HSE06 gives the (110) face of AgC2Na in P4/mmm (film thickness 7.9 Å) an E_surf of 0.15 J/m2.